Calculated properties

[r²SCAN] Sr2Zn3Ga5 (No. 115), neutral interstitial H atom, 30-atom cell (remark: doubtful): mean density of states in a window of roughly ±0.4 eV centred on E_F = 0.280 states/eV per atom
[r²SCAN] LiAg3Cl4 (No. 121): mean atomic volume = 24.9 Å3/atom
[r2SCAN+SOC] SnHf2MoS8 (No. 12), neutral S vacancy (next to 2 Hf and 1 Sn), 24-atom cell: mean density of states in a window of roughly ±0.4 eV centred on E_F = 0.370 states/eV per atom
[r²SCAN] Hf2S (No. 194), In atom occupying a Hf lattice site, 1 in 16: unit-cell edge length a = 3.378 angstrom, c = 11.82 angstrom, mean dopant-site bond length (CN = 3) = 2.918 angstrom, relative change in volume per atom = 0.522 %
[HSE06] BaAu5 (10-10) (No. 191), 4.0 Å film (remark: doubtful): mean density of states in a window of roughly ±0.2 eV centred on E_F = 0.207 states/eV per atom
[TM] PtCu8 (I4/mmm): mean density of states in a window of roughly ±0.4 eV centred on E_F = 0.310 states/eV per atom
[TASK] Sc3Al3N2O6 (No. 12), Sn atom occupying a Sc lattice site (4-fold site), 1 in 6: total spin moment per cell = 1 μB, max. atomic spin moment m_s = 0.292 μB
[PBEsol] Hf2PtSi2 (No. 127), neutral antisite Pt on the Hf sublattice, 40-atom cell: mean density of states in a window of roughly ±0.4 eV centred on E_F = 0.381 states/eV per atom
[r²SCAN] CaCu8As4 (101) (No. 87), 10.7 Å film: work function φ = 4.91 eV
[PBEsol] Ca2MgAu (110) (No. 123), 5.1 Å film: E_surf = 0.62 J m⁻²
[PBEsol] Mg2MnRh3 (No. 123), neutral Mg vacancy, 24-atom cell, from the pure elements: ΔE_f = 3.19 eV
[r2SCAN+rVV10] CaY2Ru (P4/mmm), (110) surface, 12.0 Å film: work function φ = 3.19 eV